Computed values

Q: What does LDA give for AsVO4 in I41/amd?
A: The computed minimum direct energy gap is 1.483 eV.

Q: What does Hartree-Fock+SOC give for In1 Lu1 Rb2 S4 in P2/m, #10 (same cell size and shape as Rb2InScS4)?
A: The computed minimum direct energy gap is 9.123 eV.

Task: estimate the HSE result for KInO2 in R-3m.
Answer: computed minimum direct energy gap 3.874 eV

Task: estimate the HSE result for cubic RbBH4 in F-43m.
Answer: computed minimum direct energy gap 7.479 eV

Task: estimate the B1WC result for Ag3 As2 Fr1 Rb2 in R-3m, #166.
Answer: computed minimum direct energy gap 2.030 eV

Q: What does SOGGA11-X give for B5N4P in I-4 (+2.4% uniaxial strain along [001], other dimensions held)?
A: The computed minimum direct energy gap is 6.672 eV.

Q: What does GW (G0W0 from HSE06) give for Cd2 Mg1 O6 W1 in R3, #146 (remark: doubtful: differences from other cells or methods may come from unequal k-meshes, smearings or other settings)?
A: The computed minimum direct energy gap is 4.251 eV.

Task: estimate the HSE12 result for As1 B4 P1 Sb2 in I-42m, #121 (+3% biaxial strain parallel to (001)).
Answer: computed minimum direct energy gap 1.339 eV

Task: estimate the HSE result for Ba3 S2 Se1 in P-3m1, #164 (same cell size and shape as Pb3S2Se).
Answer: computed minimum direct energy gap 2.510 eV

Q: What does evGW@r²SCAN give for Br1 C1 I1 P2 Sr2 in Cm, #8?
A: The computed minimum direct energy gap is 3.588 eV.

Task: estimate the AM05 result for Cs2SbO3F in I4mm.
Answer: computed minimum direct energy gap 1.235 eV

Task: estimate the LDA result for Ba2 Cl1 N1 in R-3m, #166.
Answer: computed minimum direct energy gap 0.768 eV